Simulation summary

r2SCAN+rVV10 predicts that the etch step (*Si)SiI3 + HF(g) → *SiH + SiI3F(g) (HF breaking the last Si-Si back bond) on Si(111), with one H on each top Si atom (1.15 nm² cell) (remark: not checked against measurements) has an energy change on adsorption of the intact reactant (negative if bound) of -0.24 eV, an E_rxn (non-interacting products minus non-interacting reactants) of -0.92 eV, an energy of reaction from infinitely separated reactants to surface-bound products prior to desorption of -1.25 eV and an energy required to desorb the volatile reaction product of 0.33 eV.

ωB97M-V//r2SCAN+rVV10 with a CCSD(T) cluster correction gives the ligand transfer O* + SOF2 → O-SOF* + F*, which hands F to a top Si atom (originally bonded to 4 O) on amorphous SiO2 bearing 1.4 free OH groups per nm² (1.45 nm² cell) (remark: not checked against measurements; one patch of a glass that a learned potential made; the site is in a strained three-membered ring; the surface is metastable, as it has a lower form) an energy of adsorption before the reaction step (negative if bound) of -0.48 eV and a product energy with respect to the separated reactants of -1.94 eV.

RPBE//r2SCAN+rVV10 predicts that the etch step (*Ge)GeCl3 + H(g) → *Ge• + GeHCl3(g) (H• breaking the last Ge-Ge back bond) on Ge(111) whose top-layer Ge atoms each carry one H (1.25 nm² cell) (remark: not checked against measurements) has an energy of adsorption before the reaction step (negative if bound) of 0.07 eV and an energy of reaction at the most favorable site found, from isolated reactants to desorbed products of -1.37 eV.

rev-vdW-DF2//r2SCAN+rVV10 predicts that the etch step (*N)2SiF2 + HF(g) → (*N)SiF3 + *NH (HF breaking the Si-N back bond; once the site has reacted with 1 HF) on amorphous Si3N4 with NH2 and NH surface densities of 4.3 and 4.3 nm⁻² (at the Si that starts bonded to F at 1.59, F at 1.61, N at 1.73 and N at 1.75 Å, whose 1.73 Å bond breaks, 1.16 nm² cell) (remark: not checked against measurements; a proton is already shared or passed in the adsorbed state; one patch of a glass that a learned potential made; one site of one small amorphous model; the surface is metastable, as it has a lower form) has an energy change on adsorption of the intact reactant (negative if bound) of -0.72 eV.